We ran PBE on Mo2N3Zr (space group P-3m1) ((0001)-plane biaxial strain: -1%) and found that its density of states N(E) averaged over approximately EF ± 0.4 eV is 0.543 states/eV per atom, its E(ε) − E(0) is 3.925 meV per atom and its mean in-plane stress σ∥ (positive = tensile) is -5.879 GPa.

We ran PBE on NbS5Ta (space group Imma) (P = 1.5 GPa) and found that its volume per atom is 24.4 Å³/atom.